We ran B3LYP-D4/C-PCM with 12 explicit outer waters on aqueous [CrF(H2O)5]²⁺ (octahedral, quartet) and found that its average chromium–fluorine bond length is 1.871 Å, its mean Cr–O(water) bond distance is 2.014 Å, its number of H-bonds donated by the solute to the outer waters is 10 and its number of H-bonds accepted by the solute from the outer waters is 3.
We ran B3LYP-D4/C-PCM with 12 explicit outer waters on aqueous-phase [CrF$_{3}$(OH)(H$_{2}$O)$_{2}$]− (octahedral, quartet) and found that its average chromium–fluorine bond length is 1.924 Å, its mean Cr–O(hydroxido) bond length is 1.939 Å, its mean Cr–O(water) bond distance is 2.064 Å, its number of H-bonds donated by the solute to the outer waters is 5 and its number of H-bonds accepted by the solute from the outer waters is 8.